Calculated properties

Q: What does DFT (PBEsol) give for a neutral Ge-on-Cu antisite (8-fold site) in Ca2Cu3AlGe4 in P-4m2 (30-atom cell, from the pure elements)?
A: The ΔEf is 1.00 eV.

Task: estimate the hybrid DFT (HSE06) result for a (110) slab of cubic PdTl2Cl6 in No. 225 (13.7 Å film).
Answer: calculated bandgap energy 2.37 eV